First-principles data

GGA-PBEsol gives a strontium dopant on a potassium site (SrK) in CsK2ScP2O8 (space group P-3m1) (sublattice concentration 1/4) a calculated largest spacing between adjacent energy levels near the Fermi level of 4.537 eV and a calculated electronic gap between occupied and empty levels of 0.000 eV.
HSE12s gives a Cs5CuAs2(10-10) slab (space group R-3m) (8.8-Å-thick slab) a calculated electronic band gap of 0.00 eV.
OFR2 gives an arsenic dopant on an iridium site (AsIr) in L10 NbIr (sublattice concentration 1/16) a DOS within ~0.4 eV of EF of 0.765 states/eV per atom.
PET-MAD-S 1.6 (machine-learned potential) predicts that Rh3Cu3S8 (space group R-3m) has a B0 of 105 GPa.
LDA gives a neutral gallium monovacancy (VGa) (site 1 of 4) in Ga2AlAs3 (space group P3m1) (36 atoms per supercell, pure elements as reference) (remark: doubtful: it includes the strain energy of another functional's geometry) a formation energy of 3.43 eV.
r²SCAN gives RuCo4AlSi4 (space group Amm2) a total magnetic moment per atom of 0.31 μB/atom.
r2SCAN+rVV10 gives a palladium dopant on a platinum site (PdPt) (site 3 of 3) in Co3Pt5 (space group P4/mmm) (20% Pd doping) a DOS within ~0.4 eV of EF of 0.781 states/eV per atom, a spin polarisation in the vicinity of the Fermi level of -56.32 %, a total spin magnetic moment of the cell of 8.056 Bohr magnetons and a maximum local spin moment of 2.248 Bohr magnetons.
PET-MAD-S 1.6 (machine-learned potential) predicts that Ti3Cu2Ga (space group P4/mmm) has a stiffness matrix element C44 of 86.74 GPa, a ν (Hill average) of 0.293, a polycrystalline longitudinal sound velocity of 5.488 km/s, an isotropic aggregate VS of 2.967 km/s and a Debye temperature from elastic constants of 405.0 K.